Simulation summary

formula & symmetry & system & theory & remark & result \\
\hline
GaAs (F-43m) with Hf on 6.25% of the Ga sites (1.4×10²¹ cm⁻³) & - & periodic array of neutral dopants, at the undoped r2SCAN lattice, no spin-orbit coupling & TASK on r2SCAN geometries & not checked against measurements & ΔE$_{V}$ on doping (host-core aligned) -0.202 eV; valence-band-edge spectral weight after doping 91 %; Hf-projected weight of the valence-band edge 5.0 %; VBM spin splitting (minority − majority) 0.032 eV; shift of the conduction band minimum on doping, referenced to the host atomic cores 0.136 eV; unfolded weight at the conduction band edge E$_{c}$ 88 % \\
Zn$_{2}$SnO$_{4}$ (P$_{4122}$) with 6.25% of the Zn sites occupied by Si (1.5×10²¹ cm⁻³) & - & periodic array of neutral dopants, site beside 4 O, at the undoped r2SCAN lattice, a competing form, moved to the site beside 6 O, site symmetry 2 & r²SCAN & not checked against measurements & energy relative to the favoured configuration with site symmetry 2 0.09 eV; mean radius R$_{1}$ of the first coordination shell of Si 1.836 Å; shortest nearest-neighbour bond length at the silicon atom 1.797 Å; maximum nearest-neighbor (NN) distance d$_{max}$ of Si 1.887 Å; off-centre displacement of silicon 0.08 Å \\
hydroxylated wurtzite ZnO(0001) surface with 5.6 OH per nm² in bridge sites & - & I atom (in I3Sn; bonded to Sn) of the adsorbed product of the step O-H* + SnI4 → O-SnI3* + HI, surface coverage 0.92 nm⁻² & r2SCAN ΔSCF on r2SCAN+rVV10 geometries & its lab check passed, but had no case like this; the slab has an unscreened polarization field; the slab's own field lowers the top's lines by roughly 0.2 eV against the substrate's; the product may have lower forms; less sure, as electrons probably drifted into a level that the hole pulls down & I 3d5/2 core-level binding energy (CLBE, from the surface's pre-adsorption vacuum level, aligned to one measured peak) 623.35 eV \\
reaction in which H$_{2}$O$_{2}$ keeps its own O–O bond while splitting the Hf–O bond of HfF$_{3}$–OSi(OH)$_{3}$ (a cluster model of hafnium silicate) in water & - & 3 additional explicit H₂O, etchant at 1 mol L⁻¹, path starting with binding of the new group at the metal center & ωB97M-V/C-PCM//B3LYP-D4 & this method missed its lab check; B3LYP-D4 and ωB97M-V disagree, so the saddle may be misplaced; the metal has fewer neighbors than in many solids, so may react far more easily than its film; the metal may hold too few waters; ωB97M-V's barriers on metals are below measured ones; forms with a further bridge, which can be much lower, were left out & Gibbs free energy of activation ΔG‡ at 25 °C for the greatest climb from the reactants or any previously reached minimum 51.1 kJ/mol; common logarithm of the transition-state theory (TST) rate per bond per second in 1 molar etchant at 25 °C 3.8 \\
Ru(0001) slab with H adatoms in threefold fcc sites at full monolayer coverage & - & N atom (in C12H31MoN4, which has no bond to the surface; bonded to 2 C and Mo) of reacted Mo(NtBu)2(NMe2)2 (turned into C12H31MoN4 (with H from the slab, with no bond to the surface)), surface coverage 0.63 nm⁻² & RPBE ΔSCF on r2SCAN+rVV10 geometries & not checked against measurements; other products may be lower; a charge-transfer final state, so the main line may lie higher & core-level N 1s binding-energy shift (relative to N bonded to 2 C and Mo in gaseous Mo(NtBu)2(NMe2)2, after adding the adsorbate-free surface's work function) 0.64 eV \\
NiSi2 & Fm-3m & Zn on Ni's site & r²SCAN & not checked against measurements & solution energy of Zn relative to bulk Zn and bulk Ni 3.38 eV \\
Si-Si oxidation in the SiH$_{2}$(SiH$_{3}$)-SiH$_{3}$ silicon cluster model by H$_{2}$O$_{2}$(aq) & - & [etchant] = 1 mol/L, no additional explicit waters, single-step oxidation & DLPNO-CCSD(T)/CBS//B3LYP-D4 plus ωB97M-V/SMD solvation & this method missed its lab check & Gibbs free energy of the reactant complex relative to the separated reactants at 25 °C 26.6 kJ/mol; ΔG‡ (separated-reactant reference), 2 Si-O bonds form while Si-Si and O-O break, 25 °C 168.1 kJ/mol; product-complex free energy at 25 °C, referenced to the free reactants -484.9 kJ/mol \\
hexagonal titanium diboride & P6/mmm & Ga atom occupying a Ti lattice site & r²SCAN & - & Ga Bader charge 1.22 e; local magnetic moment on Ga 0 μB; V$_{rel}$ 1.0 Å^3; minimum Ga-B distance 2.39 Å; minimum Ga-Ti distance 3.01 Å \\
reaction of the NH$_{2}$O⁻ ion with GeH$_{2}$(SiH$_{3}$)-H (a cluster model of SiGe) in water that breaks the Ge-H bond & - & associative attack at 1 molar etchant, with 3 more water molecules included explicitly & r2SCAN-D4/SMD//B3LYP-D4 & this method missed its lab check & Gibbs free energy of the reactant complex relative to the separated reactants at 25 °C 29.1 kJ/mol; Gibbs free energy change for forming the intermediate adduct from the separated reactants at 25 °C 79.7 kJ/mol; ΔG(TS2, Ge–H cleavage + H transfer) vs. separated reactants at 25 °C 110.5 kJ/mol; product-complex free energy at 25 °C, referenced to the free reactants 21.6 kJ/mol \\
rearranged form of bare monoclinic HfO2(001), then modified (O replaced by S: 8.5 per nm²) & - & recoil ejection of HfS4 from the surface, kick along the outward normal to the group HfS4 as a whole with ligands that it shared with its neighbours, which has 2 Hf-O and 7 S-Hf bonds to the surface and whose Hf lies 1.38 Å below the highest atom, 1.06 nm² cell at 0 K, one trajectory after a recoil of 17.59 eV, the departing fragment being the kicked atoms with any ligands that hung on them, less any that have broken away & r2SCAN molecular dynamics & - & rise of the departing fragment at a time of 16.07 fs 0.52 Å; rise of the departing fragment at a time of 35.16 fs 1.04 Å; rise of the departing fragment at a time of 57.25 fs 1.52 Å; rise of the departing fragment at a time of 86.79 fs 2.03 Å; rise of the departing fragment at a time of 119.79 fs 2.52 Å; rise of the departing fragment at a time of 140.79 fs 3.01 Å \\
α-quartz SiO2(0001) with 9.7 geminal silanols per nm² & - & gain peak (mostly the symmetric C-H stretch of CH3 bonded to Si) in the infrared difference spectrum (after less before, reacting groups only, field normal to the surface, 20 cm-1 line width) of the step O-H* + SiMe3(NMe2) → O-SiMe3* + HNMe2, 1.4 nm² cell & r2SCAN+rVV10 & not checked against measurements; the product may have lower forms & per-cell gain in infrared absorption intensity, given as that of one equally tall line 2.7 km/mol \\
reaction AlH(Cp)* → AlH* + (Cp)* on Al-terminated D023-ZrAl3(110) & - & - & RPBE//rev-vdW-DF2 & this method puts whole depositions too far uphill & reaction energy for separately adsorbed reactants and products 0.18 eV \\
4H-carborundum & - & Ca atom occupying a Si lattice site, 4H polytype, charge +1, spin 3/2, on the quasi-cubic site of Si, about Cs symmetry, nucleus: Si with 4 C at 1.83 to 1.89 Å, 3.85 Å from the atom with the most spin, mean of 4 alike & HSE & a state with opposed spins is lower; the ground state is unsure & net spin within the atom's Voronoi cell 0.001 electrons; s-projected spin magnetization within the atom's PAW sphere -0.003 electrons; p-orbital spin population in the atom's PAW sphere -0.005 electrons; d-orbital spin population in the atom's PAW sphere 0.008 electrons \\
antipolar orthorhombic Pbca ZrO$_{2}$ with cation fractions of 3.12% magnesium and 3.12% tungsten & - & unstressed, disorder represented by a single Zr$_{30}$MgWO$_{64}$ quasirandom cell & HSE06 on r2SCAN+rVV10 geometries & not checked against measurements & highest occupied energy level vs. that of the polar Pca2_1 polymorph, aligned on the anions -0.14 eV; conduction band minimum relative to that of the polar Pca21 phase (aligned at the anions) -0.05 eV \\
($\bar{1}$11) surface of monoclinic ZrO$_{2}$, hydroxylated with 4.5 bridging OH per nm² & - & reaction O-H* + MgCp2 → O-Mg(C5H5)* + CpH (first ligand exchange), calculated in a cell of 1.33 square nanometers & HSE06-D3(BJ)//r2SCAN+rVV10 & r2SCAN+rVV10 missed its lab check on barriers; a higher saddle may lie on the way & TS energy relative to isolated reactants -1.25 eV; back-reaction barrier from the surface-bound products 0.42 eV \\
tetragonal barium titanium oxide & P4mm & Pt atom occupying a Ba lattice site & HSE & the perfect host is probably unstable at 0 K & spectral width of the emission at T = 300 K (e⁻ capture, initial q = +1) 0.70 eV \\